Calculations on the etch step (*Si)(*SiH)SiF2 + HF(g) + H2O(g) → (*Si)SiF3 + *SiH2 + H2O(g) (HF breaking the Si-Si chain bond, with H2O as the proton's relay; once the site has reacted with 1 HF) on Si(110), with one H on each top Si atom (1.25 nm² cell) with transition-state theory on HSE06-D3(BJ)//r²SCAN+rVV10 (remark: r2SCAN+rVV10 missed its lab check on barriers; a lower path may exist) yield a log10 of the rate constant in s⁻¹ for reaction from the adsorbed state at 25 °C of -12.4, a log10 of the rate constant in s⁻¹ for reaction from the adsorbed state at 250 °C of -2.4 and a log10 of the rate constant in s⁻¹ for reaction from the adsorbed state at 600 °C of 2.8. Calculations on the reaction H* + H* → H2(g) (recombinative desorption) at the two atoms of one dimer (Si-H and Si-H) on H-passivated Si₀.₅Ge₀.₅(001)-(2×1) strained to the Si lattice constant (−2.0%) (2.36 nm² surface cell) with transition-state theory on r²SCAN+rVV10 (remark: this method missed its lab check on barriers; one random arrangement of the alloy) yield a log10 of the rate coefficient for crossing the barrier, in s⁻¹, at 400 °C of -6.1, a log10 of the rate coefficient for crossing the barrier, in s⁻¹, at 600 °C of -1.6, a log10 of the rate coefficient for crossing the barrier, in s⁻¹, at 800 °C of 1.3 and a log10 of the rate coefficient for crossing the barrier, in s⁻¹, at 1000 °C of 3.2. With transition-state theory on ωB97M-V//r²SCAN+rVV10 with a CCSD(T) cluster correction, we obtain for the reaction O-H* + Si(nPr)Cl3 → O-Si(nPr)Cl2* + HCl (first ligand exchange) on amorphous SiO₂ with 4.1 OH/nm² (1.45 nm² surface cell) (remark: r2SCAN+rVV10 missed its lab check on barriers; a higher saddle may lie on the way; one patch of a glass that a learned potential made) a log10 of the rate constant in s⁻¹ from the adsorbed state at 300 °C of -0.7 and a log10 of the rate constant in s⁻¹ from the adsorbed state at 400 °C of 1.1.